BaMg2Ga3 (space group Cmcm); r2SCAN meta-GGA; plasma frequency 3.24 eV; rms Fermi velocity 5.07 ×10⁵ m/s; resistivity times mean free path 26.2 ×10⁻¹⁶ Ω m²; lowest plasma frequency 2.65 eV; highest plasma frequency 3.90 eV; resistivity times mean free path along best axis 19.8 ×10⁻¹⁶ Ω m²
Ag3La5 (space group P6_3/mcm, hexagonal); r2SCAN meta-GGA; plasma frequency 2.14 eV; rms Fermi velocity 2.13 ×10⁵ m/s; resistivity times mean free path 26.4 ×10⁻¹⁶ Ω m²; lowest plasma frequency 1.64 eV; highest plasma frequency 2.89 eV; resistivity times mean free path along best axis 16.4 ×10⁻¹⁶ Ω m²